Calculations on a stack of SiO2 on the polar faces of 4H-SiC (model 3) (interface 1, the Si face, (0001), of 4H-SiC against SiO2) with TASK (remark: one small model of the interface; the same calculation in HSE06 missed its lab check) yield a valence band offset (VBM of 4H-SiC less that of amorphous SiO2) of 2.32 eV and a conduction band offset (CBM of amorphous SiO2 less that of 4H-SiC) of 3.22 eV.
Calculations on a stack of SiO2 on Si(110) (model 2) (interface 2) with HISS (remark: one small model of the interface; the same calculation in HSE06 missed its lab check) yield a height of the Si valence band maximum above that of amorphous SiO2 of 4.19 eV and a conduction band minimum of amorphous SiO2 relative to the Si conduction band minimum of 2.95 eV.
With HISS, we obtain for a HfO2/SiO2 bilayer on Si(110) (interface 1, the upper (110) face of Si against SiO2) (remark: one small model of the interface; the same calculation in HSE06 missed its lab check) a height of the Si valence band maximum above that of amorphous SiO2 of 4.04 eV and a conduction band minimum of amorphous SiO2 relative to the Si conduction band minimum of 3.09 eV.
With r²SCAN, we obtain for a stack of Si3N4 on GaN(1-100) (interface (1)) (remark: one small model of the interface; the same calculation in HSE06 missed its lab check) a VBO, GaN relative to a-Si3N4, E_v(GaN) − E_v(a-Si3N4) of -0.74 eV and a conduction band minimum of amorphous Si3N4 relative to the GaN conduction band minimum of 1.93 eV.
Calculations on single-layer PtS2 stacked on polar single-layer CuInP2S6 (√3×√3 overlayer rotated by 30° on a 1×1 polar layer strained to match it, the polar layer's out-of-plane polarization pointing away from PtS2, which sits on the face lacking Cu) with rev-vdW-DF2 with spin-orbit coupling (remark: not checked against measurements) yield a valence band offset (PtS2 VBM minus polar-layer VBM) of 0.305 eV, an E_v of PtS2 (vacuum level below the polar layer set to zero) of -5.718 eV, a conduction band offset ΔE_c (PtS2 minus polar layer) of 0.291 eV and a PtS2 CB edge vs. vacuum below the polar layer of -4.174 eV.
With rev-vdW-DF2 with spin-orbit coupling, we obtain for the WSe2/In2S3 heterobilayer with polar α-In2Se3-type In2S3 ((2×2)/(√3×√3)R30° supercell, polar layer strained to match, polarization pointing toward WSe2 on its tetrahedral side) (remark: not checked against measurements) a valence band offset (WSe2 VBM minus polar-layer VBM) of 0.475 eV, an E_v of WSe2 (vacuum level below the polar layer set to zero) of -6.586 eV, a conduction band offset ΔE_c (WSe2 minus polar layer) of 0.443 eV and a WSe2 CB edge vs. vacuum below the polar layer of -5.351 eV.
With r2SCAN+rVV10, we obtain for single-layer BN stacked on polar single-layer CuInP2Se6 (√7×√7 overlayer rotated by 19° on a 1×1 polar layer strained to match it, the polar layer's out-of-plane polarization pointing away from BN, which sits on the face lacking Cu) (remark: not checked against measurements) a valence band offset (BN VBM minus polar-layer VBM) of -0.041 eV and an E_v of BN (vacuum level below the polar layer set to zero) of -5.834 eV.
With HISS, we obtain for a stack of orthorhombic HfO2(100) on amorphous SiO2 (interface (2)) (remark: one small model of the interface; the same calculation in HSE06 missed its lab check) a valence band offset (VBM of orthorhombic HfO2 less that of amorphous SiO2) of 0.45 eV and a conduction band offset (CBM of amorphous SiO2 less that of orthorhombic HfO2) of 1.18 eV.
With r2SCAN+rVV10, we obtain for the GaSe/Ga2Se3 heterobilayer with polar α-In2Se3-type Ga2Se3 (GaSe (1×1) on the four-coordinate face of the polar monolayer (1×1), the latter strained to match and polarized toward the interface) (remark: not checked against measurements) a valence band offset (GaSe VBM minus polar-layer VBM) of -0.871 eV and an E_v of GaSe (vacuum level below the polar layer set to zero) of -7.185 eV.
Calculations on a stack of HfO2/SiO2 on Si0.75Ge0.25(001) strained to Si (interface 3, the second interface of SiO2 with HfO2) with HSE (remark: one small model of the interface; the alloy is an ordered stand-in; this method missed its lab check) yield a valence-band-edge difference, amorphous SiO2 minus amorphous HfO2 of -0.65 eV and a conduction band step going from amorphous SiO2 up to amorphous HfO2 of -1.27 eV.
With r2SCAN+rVV10, we obtain for the HfSe2/In2S3 heterobilayer with polar α-In2Se3-type In2S3 (HfSe2 (1×1) on the four-coordinate face of the polar monolayer (1×1), the latter strained to match and polarized toward the interface) (remark: not checked against measurements) a valence band offset (HfSe2 VBM minus polar-layer VBM) of -0.385 eV, an E_v of HfSe2 (vacuum level below the polar layer set to zero) of -7.592 eV, a conduction band offset ΔE_c (HfSe2 minus polar layer) of -1.082 eV and a HfSe2 CB edge vs. vacuum below the polar layer of -6.664 eV.
Calculations on a stack of SiO2 on GaN(1-100) (interface (1)) with HSE (remark: one small model of the interface; this method missed its lab check) yield a VBO, GaN relative to a-SiO2, E_v(GaN) − E_v(a-SiO2) of 0.89 eV and a conduction band minimum of amorphous SiO2 relative to the GaN conduction band minimum of 3.37 eV.
Calculations on a stack of amorphous HfO2 on amorphous InGa3Zn2O8 (interface 2) with HISS (remark: one small model of the interface; the same calculation in HSE06 missed its lab check) yield a valence-band-edge difference, amorphous InGa3Zn2O8 minus amorphous HfO2 of -0.13 eV and a conduction band step going from amorphous InGa3Zn2O8 up to amorphous HfO2 of 2.68 eV.
With HISS, we obtain for an a-La2O3/a-SiO2 heterojunction (interface (2)) (remark: one small model of the interface; the same calculation in HSE06 missed its lab check) a valence-band-edge difference, amorphous La2O3 minus amorphous SiO2 of 2.46 eV and a conduction band step going from amorphous La2O3 up to amorphous SiO2 of 0.73 eV.
With rev-vdW-DF2, we obtain for single-layer BN stacked on polar single-layer CuBiP2Se6 (√7×√7 overlayer rotated by 19° on a 1×1 polar layer strained to match it, the polar layer's out-of-plane polarization pointing away from BN, which sits on the face lacking Cu) (remark: not checked against measurements) a valence band offset (BN VBM minus polar-layer VBM) of -0.173 eV, an E_v of BN (vacuum level below the polar layer set to zero) of -5.895 eV, a conduction band offset ΔE_c (BN minus polar layer) of 3.382 eV and a BN CB edge vs. vacuum below the polar layer of -1.192 eV.
Calculations on an Al2O3/SiO2 bilayer on Si(001) (interface 2, the first interface of SiO2 with Al2O3) with HSE (remark: one small model of the interface; this method missed its lab check) yield a valence-band-edge difference, amorphous SiO2 minus amorphous Al2O3 of -0.44 eV and a conduction band step going from amorphous SiO2 up to amorphous Al2O3 of -1.59 eV.